Computed values

When TiCrRu4Ir2 [Cmmm] is calculated with DFT (r2SCAN) (remark: doubtful: the cells may be in different spin or electronic states, so their differences needn't come from the stated change), the enthalpy of mixing ΔH_mix from the P4/mmm end members TiCrIr6 and TiCrRu6 is -22.47 meV atom⁻¹. When TiCrRu5Ir [Amm2] is calculated with DFT (LDA) (remark: doubtful: it includes the strain energy of another functional's geometry), the enthalpy of mixing ΔH_mix from the P4/mmm end members TiCrIr6 and TiCrRu6 is -17.07 meV atom⁻¹.